PET-OMAD-S (machine-learned potential) predicts that rhombohedral CuCN<sub>2</sub> (copper carbodiimide) (#166) has a lowest optical phonon at the zone centre (negative if imaginary) of 156.8 cm⁻¹.

SevenNet-0 (machine-learned potential) gives monoclinic Nb<sub>2</sub>Li<sub>2</sub>SeS<sub>5</sub> (#8) a lowest optical phonon at the zone centre (negative if imaginary) of 64.34 cm⁻¹.

PET-OMat-S (machine-learned potential) predicts that Pb2ZnS3 (Immm) has a lowest optical phonon at the zone centre (negative if imaginary) of -126.2 cm⁻¹.

PBEsol predicts that orthorhombic LiSb<sub>3</sub>O<sub>4</sub>F<sub>2</sub> (#38) has a lowest optical phonon at the zone centre (negative if imaginary) of -108.9 cm⁻¹, a mean electronic relative permittivity of 4.250 and a long-wavelength refractive index (mean over directions) of 2.062.